Relaxed structures from a DFT study of the reaction O-H* + SiH3Cl → O-SiH3* + HCl (first ligand exchange) on amorphous SiO2 with 4.1 OH per nm²

They can include metastable forms, forms that only their symmetry keeps from distorting, and reference structures, such as a clean host or a free molecule. Many lattices were held, and may come from another functional. Learned potentials proposed many of the starting structures, and made any amorphous part.

A slab (1 Cl, 15 H, 60 O and 30 Si atoms), relaxed in r2SCAN+rVV10 with the first 34 atoms held:
106
Lattice="12.0481 0 0 -0.1842 12.0409 0 0 0 27.5" pbc="T T F"
H 6.495 8.504 6
H 1.397 2.37 6.221
H 5.891 4.253 6.189
H 11.44 11.547 6.236
O 0.269 11.59 6.618
O 0.771 2.226 6.933
O 8.161 3.645 7.092
H 10.634 4.226 7.212
Si 6.606 3.958 7.436
Si 6.571 8.685 7.449
Si 0.771 0.764 7.654
O 7.192 10.182 7.744
H 2.94 4.14 7.884
Si 9.444 3.98 8.027
O 5.941 2.668 8.148
O 7.549 7.546 8.092
O 5.076 8.57 8.086
O 2.237 0.405 8.21
O 6.488 5.182 8.481
O 9.145 0.083 8.704
O 11.695 0.874 8.784
O 9.067 5.368 8.81
O 3.884 10.753 8.875
O 9.703 2.679 8.951
Si 7.654 6.183 8.968
Si 7.948 10.878 9
Si 3.326 0.06 9.346
Si 10.2 1.178 9.301
Si 4.285 9.267 9.312
O 8.806 9.659 9.647
O 2.968 8.441 9.835
O 6.863 11.426 10.101
O 5.329 9.28 10.562
O 2.308 11.819 10.685
Si 3.013 4.295 9.33
O 3.009 5.892 9.455
O 4.474 1.163 9.659
Si 5.363 2.517 9.669
O 4.385 3.75 9.99
O 1.808 3.585 10.152
O 7.312 6.422 10.531
Si 2.851 7.018 10.572
O 6.524 2.617 10.818
O 10.335 1.086 10.903
Si 9.204 9.467 11.212
O 1.408 6.785 11.277
O 11.73 3.264 11.544
O 10.691 9.988 11.492
O 4.14 7.024 11.572
Si 1.299 3.309 11.671
O 9 7.955 11.707
Si 7.108 11.481 11.703
O 9.041 3.176 11.765
Si 10.452 2.357 11.912
Si 4.96 8.398 11.911
Si 7.612 2.436 12.008
Si 7.653 7.081 11.96
Si 2.009 0.279 12.143
O 7.945 0.856 12.08
O 8.189 10.362 12.104
O 1.952 1.913 12.22
O 0.33 11.786 12.373
O 6.41 8.003 12.491
O 1.689 4.572 12.64
Si 1.171 6.122 12.748
O 5.858 11.293 12.712
O 3.965 9.252 12.849
Si 11.432 10.565 12.807
O 7.932 6.029 13.145
O 11.706 6.163 13.332
O 2.765 11.618 13.268
O 10.704 1.824 13.406
O 0.237 9.313 13.361
O 7.156 2.775 13.536
O 1.97 7.171 13.714
O 10.352 11.214 13.86
Si 3.362 10.268 13.958
Si 1.169 8.442 14.374
H 8.005 10.322 14.409
Si 5.958 11.239 14.359
Si 10.35 0.676 14.485
Si 8.258 6.425 14.707
O 9.697 7.193 14.712
Si 7.416 1.823 14.838
Si 11.19 6.59 14.843
O 7.146 10.239 14.845
O 6.268 0.702 14.917
O 8.813 0.997 14.916
O 2.281 9.491 14.888
O 4.573 10.676 14.936
H 7.031 8.276 15.167
O 7.11 7.331 15.372
O 0.146 7.749 15.425
O 8.516 5.087 15.574
H 7.866 4.375 15.733
O 11.344 0.723 15.752
O 11.219 5.311 15.836
H 10.33 4.912 15.901
O 7.267 2.837 16.105
H 11.337 1.501 16.319
H 7.652 2.57 16.946
Cl 10.151 2.92 17.939
H 0.474 4.512 18.421
H 10.394 5.737 18.574
Si 11.127 4.5 18.887
H 11.049 4.191 20.33

A slab (1 Cl, 15 H, 60 O and 30 Si atoms), relaxed in r2SCAN+rVV10 with the first 34 atoms held:
106
Lattice="12.0481 0 0 -0.1842 12.0409 0 0 0 27.5" pbc="T T F"
H 6.495 8.504 6
H 1.397 2.37 6.221
H 5.891 4.253 6.189
H 11.44 11.547 6.236
O 0.269 11.59 6.618
O 0.771 2.226 6.933
O 8.161 3.645 7.092
H 10.634 4.226 7.212
Si 6.606 3.958 7.436
Si 6.571 8.685 7.449
Si 0.771 0.764 7.654
O 7.192 10.182 7.744
H 2.94 4.14 7.884
Si 9.444 3.98 8.027
O 5.941 2.668 8.148
O 7.549 7.546 8.092
O 5.076 8.57 8.086
O 2.237 0.405 8.21
O 6.488 5.182 8.481
O 9.145 0.083 8.704
O 11.695 0.874 8.784
O 9.067 5.368 8.81
O 3.884 10.753 8.875
O 9.703 2.679 8.951
Si 7.654 6.183 8.968
Si 7.948 10.878 9
Si 3.326 0.06 9.346
Si 10.2 1.178 9.301
Si 4.285 9.267 9.312
O 8.806 9.659 9.647
O 2.968 8.441 9.835
O 6.863 11.426 10.101
O 5.329 9.28 10.562
O 2.308 11.819 10.685
Si 3.01 4.296 9.328
O 3.021 5.893 9.439
O 4.473 1.162 9.659
Si 5.36 2.517 9.666
O 4.379 3.746 9.992
O 1.8 3.6 10.156
O 7.333 6.426 10.537
Si 2.857 7.014 10.561
O 6.524 2.621 10.807
O 10.327 1.088 10.906
Si 9.206 9.479 11.214
O 1.409 6.776 11.252
O 10.685 10.024 11.491
O 11.727 3.256 11.556
O 4.144 7.014 11.562
Si 1.296 3.312 11.674
O 9.012 7.969 11.725
Si 7.1 11.477 11.702
O 9.03 3.172 11.776
Si 10.442 2.354 11.923
Si 4.962 8.391 11.906
Si 7.595 2.437 12.009
Si 7.668 7.083 11.971
Si 2.017 0.287 12.145
O 7.919 0.857 12.088
O 8.189 10.367 12.105
O 1.967 1.923 12.218
O 0.331 11.814 12.383
O 6.409 7.989 12.494
O 1.68 4.578 12.646
Si 1.166 6.131 12.726
O 5.846 11.252 12.695
O 3.949 9.237 12.835
Si 11.42 10.601 12.812
O 7.969 6.037 13.16
O 11.696 6.173 13.306
O 2.776 11.619 13.263
O 10.687 1.831 13.42
O 0.223 9.341 13.351
O 7.107 2.786 13.523
O 1.951 7.192 13.689
Si 3.362 10.259 13.947
O 10.345 11.241 13.874
Si 5.95 11.214 14.343
Si 1.156 8.466 14.355
H 8.023 10.357 14.429
Si 10.297 0.699 14.506
Si 8.259 6.371 14.741
Si 7.342 1.822 14.826
O 9.735 7.036 14.85
O 7.156 10.242 14.841
O 6.209 0.687 14.865
O 8.749 1.014 14.891
Si 11.258 6.546 14.852
O 2.272 9.501 14.878
O 4.58 10.627 14.928
H 7.071 8.27 15.156
O 7.143 7.33 15.383
O 0.14 7.778 15.41
O 8.372 4.999 15.593
H 7.639 4.354 15.677
O 11.231 0.764 15.815
O 11.491 5.258 15.791
H 1.987 5.105 15.885
O 7.115 2.795 16.107
H 0.699 3.119 16.346
H 11.114 1.518 16.406
Si 0.758 4.584 16.529
H 9.379 4.219 16.756
H 7.636 2.617 16.903
Cl 9.76 3.356 17.692
H 0.757 4.924 17.966

A slab (1 Cl, 15 H, 60 O and 30 Si atoms), relaxed in r2SCAN+rVV10 with the first 34 atoms held:
106
Lattice="12.0481 0 0 -0.1842 12.0409 0 0 0 27.5" pbc="T T F"
H 6.495 8.504 6
H 1.397 2.37 6.221
H 5.891 4.253 6.189
H 11.44 11.547 6.235
O 0.269 11.591 6.618
O 0.771 2.226 6.933
O 8.161 3.645 7.092
H 10.633 4.226 7.212
Si 6.606 3.958 7.436
Si 6.571 8.685 7.449
Si 0.771 0.764 7.654
O 7.192 10.182 7.743
H 2.94 4.14 7.884
Si 9.444 3.98 8.027
O 5.941 2.668 8.148
O 7.549 7.546 8.092
O 5.076 8.57 8.086
O 2.237 0.405 8.21
O 6.488 5.182 8.481
O 9.145 0.083 8.704
O 11.695 0.874 8.784
O 9.067 5.368 8.81
O 3.884 10.753 8.875
O 9.703 2.679 8.951
Si 7.654 6.183 8.968
Si 7.948 10.878 9
Si 3.326 0.06 9.347
Si 10.2 1.178 9.301
Si 4.285 9.267 9.312
O 8.806 9.659 9.647
O 2.968 8.441 9.835
O 6.863 11.426 10.101
O 5.329 9.28 10.562
O 2.308 11.819 10.685
Si 3.018 4.293 9.328
O 3.009 5.889 9.459
O 4.47 1.164 9.66
Si 5.366 2.514 9.667
O 4.389 3.748 9.992
O 1.811 3.58 10.146
O 7.32 6.421 10.535
Si 2.848 7.02 10.57
O 6.538 2.611 10.796
O 10.354 1.097 10.904
Si 9.196 9.474 11.217
O 1.399 6.796 11.268
O 11.735 3.284 11.547
O 10.675 10.014 11.512
O 4.132 7.025 11.576
Si 1.304 3.314 11.665
O 9.006 7.958 11.714
Si 7.105 11.486 11.705
O 9.044 3.179 11.77
Si 10.458 2.369 11.914
Si 4.96 8.398 11.909
Si 7.613 2.429 12
Si 7.658 7.081 11.965
Si 2.012 0.283 12.143
O 7.966 0.854 12.051
O 8.169 10.351 12.106
O 1.955 1.918 12.22
O 0.336 11.791 12.397
O 6.406 7.991 12.493
O 1.713 4.585 12.624
Si 1.178 6.129 12.736
O 5.855 11.308 12.715
O 3.96 9.254 12.843
Si 11.4 10.599 12.834
O 7.948 6.037 13.159
O 11.719 6.128 13.348
O 2.773 11.632 13.272
O 10.732 1.85 13.41
O 0.185 9.332 13.402
O 7.108 2.771 13.497
O 1.957 7.193 13.701
O 10.33 11.268 13.879
Si 3.369 10.273 13.953
H 4.202 2.743 14.387
Si 1.155 8.461 14.374
Si 5.956 11.257 14.366
Si 10.292 0.742 14.504
H 8.022 10.387 14.475
Si 8.251 6.418 14.724
Si 11.208 6.58 14.847
O 9.711 7.151 14.763
O 7.141 10.25 14.847
O 6.227 0.715 14.921
O 8.748 1.04 14.863
Si 7.343 1.878 14.863
O 2.272 9.508 14.878
O 4.576 10.664 14.935
H 7.032 8.28 15.156
O 7.114 7.339 15.376
O 0.159 7.736 15.433
O 8.371 5.045 15.594
Cl 1.642 3.038 15.66
H 0.022 1.182 15.811
Si 3.747 3.051 15.754
O 11.134 5.289 15.839
O 11.15 0.903 15.859
H 9.276 4.873 15.909
H 11.91 4.728 15.961
O 7.081 2.811 16.137
H 7.446 3.719 16.062
H 4.122 4.412 16.178
H 4.102 2.015 16.736

A slab (1 Cl, 15 H, 60 O and 30 Si atoms), relaxed in r2SCAN+rVV10 with the first 34 atoms held:
106
Lattice="12.0481 0 0 -0.1842 12.0409 0 0 0 27.5" pbc="T T F"
H 6.495 8.504 6
H 1.397 2.37 6.221
H 5.891 4.253 6.189
H 11.44 11.547 6.235
O 0.269 11.591 6.618
O 0.771 2.226 6.933
O 8.161 3.645 7.092
H 10.633 4.226 7.212
Si 6.606 3.958 7.436
Si 6.571 8.685 7.449
Si 0.771 0.764 7.654
O 7.192 10.182 7.743
H 2.94 4.14 7.884
Si 9.444 3.98 8.027
O 5.941 2.668 8.148
O 7.549 7.546 8.092
O 5.076 8.57 8.086
O 2.237 0.405 8.21
O 6.488 5.182 8.481
O 9.145 0.083 8.704
O 11.695 0.874 8.784
O 9.067 5.368 8.81
O 3.884 10.753 8.875
O 9.703 2.679 8.951
Si 7.654 6.183 8.968
Si 7.948 10.878 9
Si 3.326 0.06 9.347
Si 10.2 1.178 9.301
Si 4.285 9.267 9.312
O 8.806 9.659 9.647
O 2.968 8.441 9.835
O 6.863 11.426 10.101
O 5.329 9.28 10.562
O 2.308 11.819 10.685
Si 3.016 4.296 9.328
O 3.015 5.892 9.456
O 4.471 1.164 9.662
Si 5.366 2.516 9.669
O 4.383 3.746 9.992
O 1.804 3.591 10.146
O 7.323 6.421 10.536
Si 2.854 7.018 10.571
O 6.535 2.624 10.801
O 10.353 1.095 10.903
Si 9.197 9.477 11.216
O 1.411 6.778 11.278
O 10.681 10.01 11.503
O 11.731 3.279 11.556
O 4.138 7.027 11.577
Si 1.3 3.314 11.663
O 9.007 7.963 11.714
Si 7.108 11.493 11.705
O 9.045 3.182 11.775
Si 10.454 2.362 11.919
Si 4.965 8.4 11.911
O 7.964 0.864 12.04
Si 7.61 2.439 12.005
Si 7.661 7.083 11.966
Si 2.015 0.284 12.141
O 8.179 10.363 12.106
O 1.954 1.918 12.214
O 0.343 11.785 12.395
O 6.411 7.998 12.492
O 1.713 4.568 12.64
O 5.862 11.322 12.724
Si 1.196 6.119 12.753
O 3.969 9.259 12.846
Si 11.421 10.579 12.82
O 7.95 6.046 13.165
O 2.78 11.639 13.27
O 10.726 1.823 13.408
O 11.736 6.13 13.362
O 0.215 9.314 13.373
O 7.114 2.779 13.506
O 1.982 7.191 13.702
O 10.371 11.235 13.897
Si 3.378 10.281 13.952
H 4.001 3.075 14.303
Si 1.177 8.455 14.366
Si 5.956 11.288 14.377
Si 10.287 0.71 14.495
H 8.031 10.446 14.54
Si 8.26 6.445 14.725
O 9.723 7.175 14.746
O 8.737 0.993 14.82
O 6.209 0.749 14.931
Si 7.361 1.885 14.87
Si 11.215 6.593 14.854
O 2.276 9.519 14.876
O 7.138 10.283 14.869
O 4.576 10.683 14.938
H 7.047 8.318 15.147
H 2.114 1.822 15.206
O 7.13 7.378 15.371
O 0.172 7.751 15.431
Si 3.196 2.787 15.505
O 8.381 5.084 15.61
O 11.117 0.905 15.868
H 9.287 4.915 15.927
O 11.123 5.316 15.858
H 11.958 0.458 15.982
H 11.923 4.808 16.05
H 7.524 3.724 16.071
Cl 2.275 4.559 16.084
O 7.222 2.796 16.168
H 4.016 2.335 16.641

A slab (1 Cl, 15 H, 60 O and 30 Si atoms), relaxed in r2SCAN+rVV10 with the first 34 atoms held:
106
Lattice="12.0481 0 0 -0.1842 12.0409 0 0 0 27.5" pbc="T T F"
H 6.495 8.504 6
H 1.397 2.37 6.221
H 5.891 4.253 6.189
H 11.44 11.547 6.235
O 0.269 11.591 6.618
O 0.771 2.226 6.933
O 8.161 3.645 7.092
H 10.633 4.226 7.212
Si 6.606 3.958 7.436
Si 6.571 8.685 7.449
Si 0.771 0.764 7.654
O 7.192 10.182 7.743
H 2.94 4.14 7.884
Si 9.444 3.98 8.027
O 5.941 2.668 8.148
O 7.549 7.546 8.092
O 5.076 8.57 8.086
O 2.237 0.405 8.21
O 6.488 5.182 8.481
O 9.145 0.083 8.704
O 11.695 0.874 8.784
O 9.067 5.368 8.81
O 3.884 10.753 8.875
O 9.703 2.679 8.951
Si 7.654 6.183 8.968
Si 7.948 10.878 9
Si 3.326 0.06 9.347
Si 10.2 1.178 9.301
Si 4.285 9.267 9.312
O 8.806 9.659 9.647
O 2.968 8.441 9.835
O 6.863 11.426 10.101
O 5.329 9.28 10.562
O 2.308 11.819 10.685
Si 3.025 4.303 9.327
O 3.048 5.9 9.442
O 4.473 1.161 9.661
Si 5.366 2.512 9.667
O 4.387 3.743 9.995
O 1.809 3.619 10.157
O 7.314 6.431 10.53
Si 2.861 7.015 10.566
O 6.535 2.612 10.801
O 10.343 1.094 10.904
Si 9.194 9.473 11.217
O 1.416 6.753 11.255
O 11.732 3.278 11.539
O 10.67 10.025 11.504
O 4.139 7.027 11.579
Si 1.299 3.321 11.666
O 9.004 7.961 11.715
Si 7.1 11.485 11.704
O 9.042 3.176 11.77
Si 10.457 2.365 11.915
Si 4.965 8.4 11.914
Si 7.611 2.435 12.002
Si 7.66 7.077 11.966
Si 2.008 0.288 12.138
O 7.949 0.856 12.073
O 8.171 10.357 12.11
O 1.96 1.925 12.208
O 0.326 11.812 12.382
O 6.411 7.993 12.5
O 1.699 4.57 12.664
Si 1.169 6.13 12.74
O 5.846 11.299 12.708
O 3.965 9.258 12.848
Si 11.408 10.605 12.819
O 7.947 6.008 13.129
O 11.709 6.163 13.322
O 2.759 11.632 13.272
O 10.732 1.84 13.406
O 0.212 9.35 13.37
O 7.115 2.786 13.507
O 1.961 7.204 13.683
O 10.353 11.268 13.889
Si 3.359 10.274 13.954
H 4.059 3.298 14.116
Si 1.149 8.461 14.361
H 7.984 10.316 14.405
Si 5.945 11.251 14.359
Si 10.307 0.739 14.509
Si 8.283 6.322 14.709
O 9.702 7.125 14.734
Si 7.357 1.862 14.841
O 6.225 0.721 14.898
O 8.772 1.076 14.886
Si 11.209 6.561 14.854
O 2.265 9.508 14.878
O 7.129 10.254 14.85
O 4.561 10.681 14.937
H 1.885 2.706 15.067
Si 3.105 3.522 15.22
H 7.007 8.124 15.211
H 2.794 4.95 15.41
O 7.114 7.183 15.407
O 0.14 7.757 15.409
O 8.574 4.954 15.506
H 7.903 4.31 15.811
O 11.341 5.289 15.833
H 0.004 0.623 15.934
O 11.141 0.915 15.876
H 10.501 4.828 15.983
O 7.182 2.821 16.142
H 6.291 2.838 16.53
Cl 4.034 2.86 16.962

A slab (1 Cl, 15 H, 60 O and 30 Si atoms), relaxed in r2SCAN+rVV10 with the first 34 atoms held:
106
Lattice="12.0481 0 0 -0.1842 12.0409 0 0 0 27.5" pbc="T T F"
H 6.495 8.504 6
H 1.397 2.37 6.221
H 5.891 4.253 6.189
H 11.44 11.547 6.236
O 0.269 11.59 6.618
O 0.771 2.226 6.933
O 8.161 3.645 7.092
H 10.634 4.226 7.212
Si 6.606 3.958 7.436
Si 6.571 8.685 7.449
Si 0.771 0.764 7.654
O 7.192 10.182 7.744
H 2.94 4.14 7.884
Si 9.444 3.98 8.027
O 5.941 2.668 8.148
O 7.549 7.546 8.092
O 5.076 8.57 8.086
O 2.237 0.405 8.21
O 6.488 5.182 8.481
O 9.145 0.083 8.704
O 11.695 0.874 8.784
O 9.067 5.368 8.81
O 3.884 10.753 8.875
O 9.703 2.679 8.951
Si 7.654 6.183 8.968
Si 7.948 10.878 9
Si 3.326 0.06 9.346
Si 10.2 1.178 9.301
Si 4.285 9.267 9.312
O 8.806 9.659 9.647
O 2.968 8.441 9.835
O 6.863 11.426 10.101
O 5.329 9.28 10.562
O 2.308 11.819 10.685
Si 3.013 4.294 9.329
O 3.004 5.891 9.459
O 4.472 1.164 9.661
Si 5.366 2.517 9.671
O 4.384 3.75 9.99
O 1.804 3.587 10.149
O 7.32 6.422 10.535
Si 2.847 7.02 10.571
O 6.528 2.626 10.814
O 10.351 1.095 10.903
Si 9.199 9.475 11.214
O 1.404 6.795 11.28
O 10.685 10.003 11.492
O 11.73 3.28 11.552
O 4.134 7.025 11.575
Si 1.3 3.314 11.668
O 9.004 7.961 11.716
Si 7.108 11.489 11.705
O 9.042 3.181 11.776
Si 10.454 2.364 11.915
Si 4.96 8.399 11.909
O 7.964 0.86 12.038
Si 7.61 2.434 12.013
Si 7.658 7.083 11.962
Si 2.016 0.288 12.142
O 8.181 10.36 12.106
O 1.957 1.922 12.218
O 0.337 11.795 12.376
O 6.406 7.991 12.495
O 1.698 4.581 12.634
Si 1.183 6.127 12.749
O 5.866 11.312 12.726
O 3.965 9.252 12.85
Si 11.431 10.581 12.804
O 7.948 6.039 13.157
O 0.238 9.32 13.344
O 2.777 11.63 13.264
O 10.726 1.829 13.406
O 11.72 6.155 13.358
O 7.137 2.756 13.529
O 1.974 7.191 13.708
O 10.369 11.217 13.879
Si 3.375 10.282 13.954
H 4.719 5.697 14.217
Si 1.177 8.469 14.359
Si 5.961 11.264 14.379
Si 10.313 0.697 14.473
H 8.02 10.393 14.49
Si 8.255 6.429 14.716
O 8.755 0.927 14.815
Si 11.208 6.622 14.85
O 9.703 7.181 14.755
O 6.237 0.715 14.95
Si 7.391 1.841 14.878
O 2.281 9.515 14.883
O 7.138 10.239 14.854
O 4.581 10.663 14.939
H 7.013 8.283 15.131
O 7.089 7.34 15.356
O 0.152 7.789 15.421
O 8.384 5.076 15.608
Si 4.37 5.887 15.639
O 11.273 0.941 15.752
H 9.289 4.91 15.926
O 11.14 5.35 15.866
Cl 2.607 4.821 15.985
H 4.095 7.3 15.958
H 7.56 3.681 16.076
H 11.962 4.914 16.119
O 7.308 2.743 16.19
H 11.18 0.38 16.524
H 5.369 5.289 16.542

A slab (1 Cl, 15 H, 60 O and 30 Si atoms), relaxed in r2SCAN+rVV10 with the first 34 atoms held:
106
Lattice="12.0481 0 0 -0.1842 12.0409 0 0 0 27.5" pbc="T T F"
H 6.495 8.504 6
H 1.397 2.37 6.221
H 5.891 4.253 6.189
H 11.44 11.547 6.235
O 0.269 11.591 6.618
O 0.771 2.226 6.933
O 8.161 3.645 7.092
H 10.633 4.226 7.212
Si 6.606 3.958 7.436
Si 6.571 8.685 7.449
Si 0.771 0.764 7.654
O 7.192 10.182 7.743
H 2.94 4.14 7.884
Si 9.444 3.98 8.027
O 5.941 2.668 8.148
O 7.549 7.546 8.092
O 5.076 8.57 8.086
O 2.237 0.405 8.21
O 6.488 5.182 8.481
O 9.145 0.083 8.704
O 11.695 0.874 8.784
O 9.067 5.368 8.81
O 3.884 10.753 8.875
O 9.703 2.679 8.951
Si 7.654 6.183 8.968
Si 7.948 10.878 9
Si 3.326 0.06 9.347
Si 10.2 1.178 9.301
Si 4.285 9.267 9.312
O 8.806 9.659 9.647
O 2.968 8.441 9.835
O 6.863 11.426 10.101
O 5.329 9.28 10.562
O 2.308 11.819 10.685
Si 3.014 4.294 9.329
O 3.004 5.891 9.459
O 4.472 1.164 9.661
Si 5.366 2.517 9.671
O 4.385 3.75 9.99
O 1.806 3.586 10.15
O 7.319 6.421 10.535
Si 2.847 7.02 10.571
O 6.529 2.624 10.812
O 10.351 1.095 10.903
Si 9.2 9.476 11.214
O 1.403 6.794 11.28
O 10.685 10.003 11.493
O 11.73 3.281 11.552
O 4.134 7.026 11.575
Si 1.3 3.314 11.668
O 9.004 7.961 11.716
Si 7.108 11.489 11.705
O 9.043 3.181 11.777
Si 10.454 2.364 11.916
Si 4.96 8.399 11.909
O 7.965 0.86 12.038
Si 7.61 2.433 12.013
Si 7.658 7.083 11.962
Si 2.016 0.288 12.143
O 8.18 10.359 12.106
O 1.956 1.921 12.218
O 0.338 11.792 12.378
O 6.406 7.991 12.495
O 1.699 4.58 12.634
Si 1.184 6.126 12.749
O 5.866 11.314 12.726
O 3.967 9.253 12.85
Si 11.429 10.581 12.806
O 7.951 6.039 13.157
O 0.233 9.319 13.349
O 2.778 11.63 13.264
O 10.728 1.829 13.406
O 11.723 6.151 13.361
O 7.135 2.757 13.526
O 1.975 7.192 13.706
O 10.365 11.217 13.878
Si 3.376 10.282 13.954
H 4.761 5.676 14.222
Si 1.178 8.468 14.361
Si 5.961 11.266 14.379
Si 10.312 0.698 14.473
H 8.016 10.385 14.471
Si 8.258 6.43 14.716
O 8.754 0.934 14.815
O 9.707 7.181 14.757
O 6.237 0.716 14.95
Si 7.389 1.844 14.877
Si 11.211 6.619 14.852
O 2.281 9.516 14.882
O 7.14 10.24 14.851
O 4.582 10.664 14.94
H 7.016 8.284 15.13
O 7.093 7.341 15.355
O 0.156 7.785 15.424
O 8.386 5.076 15.608
Si 4.399 5.897 15.637
O 11.272 0.938 15.752
H 9.292 4.91 15.924
O 11.139 5.346 15.868
H 4.116 7.316 15.921
Cl 2.635 4.834 15.985
H 7.559 3.685 16.074
H 11.956 4.899 16.113
O 7.302 2.748 16.188
H 11.182 0.374 16.522
H 5.389 5.321 16.563

A slab (12 H, 60 O and 29 Si atoms), relaxed in r2SCAN+rVV10 with the first 34 atoms held:
101
Lattice="12.0481 0 0 -0.1842 12.0409 0 0 0 27.5" pbc="T T F"
H 6.495 8.504 6
H 1.397 2.37 6.221
H 5.891 4.253 6.189
H 11.44 11.547 6.236
O 0.269 11.59 6.618
O 0.771 2.226 6.933
O 8.161 3.645 7.092
H 10.634 4.226 7.212
Si 6.606 3.958 7.436
Si 6.571 8.685 7.449
Si 0.771 0.764 7.654
O 7.192 10.182 7.744
H 2.94 4.14 7.884
Si 9.444 3.98 8.027
O 5.941 2.668 8.148
O 7.549 7.546 8.092
O 5.076 8.57 8.086
O 2.237 0.405 8.21
O 6.488 5.182 8.481
O 9.145 0.083 8.704
O 11.695 0.874 8.784
O 9.067 5.368 8.81
O 3.884 10.753 8.875
O 9.703 2.679 8.951
Si 7.654 6.183 8.968
Si 7.948 10.878 9
Si 3.326 0.06 9.346
Si 10.2 1.178 9.301
Si 4.285 9.267 9.312
O 8.806 9.659 9.647
O 2.968 8.441 9.835
O 6.863 11.426 10.101
O 5.329 9.28 10.562
O 2.308 11.819 10.685
Si 3.014 4.296 9.329
O 3.005 5.892 9.459
O 4.472 1.164 9.661
Si 5.362 2.518 9.669
O 4.388 3.754 9.99
O 1.812 3.58 10.151
O 7.315 6.421 10.532
Si 2.848 7.02 10.575
O 6.523 2.619 10.818
O 10.337 1.089 10.903
Si 9.201 9.468 11.214
O 1.407 6.787 11.28
O 11.732 3.271 11.534
O 10.685 9.993 11.5
O 4.138 7.024 11.573
Si 1.302 3.311 11.669
O 8.999 7.957 11.711
Si 7.107 11.484 11.702
O 9.04 3.183 11.753
Si 10.453 2.367 11.902
Si 4.962 8.397 11.911
Si 7.615 2.439 12.003
Si 7.655 7.077 11.965
Si 2.008 0.279 12.143
O 7.945 0.86 12.075
O 8.185 10.363 12.106
O 1.951 1.914 12.224
O 0.326 11.791 12.374
O 6.41 7.998 12.492
O 1.692 4.573 12.638
O 5.856 11.296 12.71
Si 1.171 6.123 12.752
Si 11.431 10.569 12.814
O 3.969 9.252 12.852
O 7.934 6.026 13.15
O 11.709 6.156 13.34
O 2.761 11.616 13.269
O 10.704 1.84 13.398
O 0.241 9.32 13.362
O 7.167 2.78 13.533
O 1.97 7.172 13.717
O 10.356 11.221 13.873
Si 3.36 10.265 13.96
Si 1.166 8.442 14.376
H 7.999 10.316 14.406
Si 5.954 11.236 14.356
Si 10.347 0.692 14.473
Si 8.256 6.414 14.716
O 9.697 7.176 14.724
Si 7.41 1.82 14.829
O 7.139 10.233 14.841
O 6.263 0.698 14.92
O 8.805 0.989 14.89
Si 11.192 6.579 14.855
O 2.28 9.49 14.891
O 4.569 10.677 14.938
H 7.018 8.263 15.152
O 7.106 7.323 15.374
O 0.141 7.752 15.422
O 8.507 5.078 15.589
O 11.34 0.784 15.744
H 7.846 4.398 15.808
O 11.238 5.302 15.843
H 10.344 4.952 16.002
H 11.575 1.652 16.081
O 7.251 2.821 16.106
H 7.148 2.425 16.975

A slab (14 H, 60 O and 30 Si atoms), relaxed in r2SCAN+rVV10 with the first 34 atoms held:
104
Lattice="12.0481 0 0 -0.1842 12.0409 0 0 0 27.5" pbc="T T F"
H 6.495 8.504 6
H 1.397 2.37 6.221
H 5.891 4.253 6.189
H 11.44 11.547 6.235
O 0.269 11.591 6.618
O 0.771 2.226 6.933
O 8.161 3.645 7.092
H 10.633 4.226 7.212
Si 6.606 3.958 7.436
Si 6.571 8.685 7.449
Si 0.771 0.764 7.654
O 7.192 10.182 7.743
H 2.94 4.14 7.884
Si 9.444 3.98 8.027
O 5.941 2.668 8.148
O 7.549 7.546 8.092
O 5.076 8.57 8.086
O 2.237 0.405 8.21
O 6.488 5.182 8.481
O 9.145 0.083 8.704
O 11.695 0.874 8.784
O 9.067 5.368 8.81
O 3.884 10.753 8.875
O 9.703 2.679 8.951
Si 7.654 6.183 8.968
Si 7.948 10.878 9
Si 3.326 0.06 9.347
Si 10.2 1.178 9.301
Si 4.285 9.267 9.312
O 8.806 9.659 9.647
O 2.968 8.441 9.835
O 6.863 11.426 10.101
O 5.329 9.28 10.562
O 2.308 11.819 10.685
Si 3.018 4.295 9.329
O 3.01 5.891 9.455
O 4.47 1.165 9.661
Si 5.368 2.515 9.671
O 4.389 3.751 9.99
O 1.814 3.588 10.158
O 7.325 6.418 10.537
Si 2.855 7.019 10.57
O 6.529 2.62 10.813
O 10.356 1.095 10.902
Si 9.2 9.475 11.215
O 1.411 6.783 11.277
O 10.686 10.003 11.498
O 11.734 3.281 11.551
O 4.139 7.025 11.574
Si 1.303 3.31 11.672
O 9.01 7.96 11.712
Si 7.11 11.49 11.706
O 9.043 3.185 11.763
Si 10.452 2.369 11.906
Si 4.965 8.398 11.91
O 7.972 0.861 12.037
Si 7.613 2.434 12.01
Si 7.663 7.083 11.966
Si 2.018 0.279 12.145
O 8.182 10.36 12.104
O 1.95 1.914 12.229
O 0.342 11.784 12.393
O 6.413 7.999 12.488
O 1.699 4.57 12.652
Si 1.185 6.121 12.746
O 5.866 11.324 12.727
O 3.97 9.25 12.85
Si 11.427 10.572 12.816
O 7.949 6.053 13.171
O 11.72 6.134 13.349
O 2.781 11.622 13.263
O 10.718 1.834 13.399
O 0.223 9.307 13.366
O 7.148 2.763 13.524
O 1.971 7.174 13.715
O 10.366 11.223 13.883
Si 3.379 10.274 13.956
Si 1.175 8.452 14.37
Si 5.959 11.282 14.381
Si 10.302 0.698 14.47
H 8.035 10.449 14.55
Si 8.241 6.467 14.731
O 8.757 0.944 14.831
Si 11.199 6.6 14.839
O 9.71 7.189 14.758
O 6.233 0.736 14.945
Si 7.391 1.859 14.882
O 2.283 9.503 14.88
O 7.14 10.27 14.865
O 4.58 10.675 14.939
H 7.044 8.353 15.139
O 7.113 7.41 15.361
O 0.158 7.749 15.426
H 0.658 2.974 15.641
O 8.35 5.115 15.632
H 1.74 0.832 15.678
O 11.23 0.892 15.772
H 11.81 4.641 15.835
O 11.113 5.309 15.834
H 9.258 4.944 15.937
H 7.541 3.712 16.07
Si 0.591 1.596 16.213
O 7.309 2.768 16.187
H 0.635 1.681 17.685
